harmonic transition-state theory on rev-vdW-DF2 predicts that the splitting of surface-bound Ta(NH3)F2 into surface-bound TaF2 and NH3 on the nitrogen-terminated (10-11) face of the epsilon phase of TaN (remark: this method missed its lab check on barriers; the barrier may be too low, as DFT didn't follow the whole path) has a log10 k_fwd (s⁻¹) at 200 °C of 8.4, a log10 k_fwd (s⁻¹) at 300 °C of 9.1, a log10 k_fwd (s⁻¹) at 400 °C of 9.6 and a common logarithm of the rate constant of the back reaction in s⁻¹ per site, at 300 °C and unit coverages of 4.8.
harmonic transition-state theory on RPBE//rev-vdW-DF2 predicts that the dissociation of adsorbed CH2C into adsorbed CHC and H on Ir(211) has a log10 k_fwd (s⁻¹) at 200 °C of 8.9, a log10 k_fwd (s⁻¹) at 300 °C of 9.6, a log10 k_fwd (s⁻¹) at 400 °C of 10.1 and a common logarithm of the rate constant of the back reaction in s⁻¹ per site, at 300 °C and unit coverages of 5.1.